Relaxed structures from a DFT study of the gas-phase abstraction Rh(Me-amd)(CO)2 + CH3 → Rh(CH3NC(CH3)NCH2)(CO)2 + CH4; Me-amd: N,N'-dimethylacetamidinate

They can include metastable forms and fragments. Learned potentials proposed many of the starting structures.

The reactants' complex (7 C, 12 H, 2 N, 2 O and 1 Rh atoms, doublet), relaxed in ωB97X-D3(BJ):
24
pbc="F F F"
Rh 0.411 0.001 -1.503
C -1.704 -1.292 0.116
H -1.277 -2.243 0.486
H -1.996 -1.463 -0.934
H -2.629 -1.089 0.682
N -0.755 -0.197 0.169
C -0.428 0.373 1.35
C -1.061 -0.164 2.615
H -2.149 0.009 2.613
H -0.622 0.355 3.475
H -0.898 -1.248 2.719
N 0.425 1.344 1.496
C 0.887 2.02 0.34
H 1.332 1.318 -0.473
H 0.107 2.615 -0.165
H 1.739 2.678 0.572
C -1.025 1.15 -2.332
O -1.845 1.802 -2.762
C 1.597 -0.043 -2.991
O 2.331 -0.087 -3.859
C 1.734 -1.271 -0.549
H 1.813 -0.956 0.502
H 2.744 -1.343 -0.979
H 1.266 -2.271 -0.589
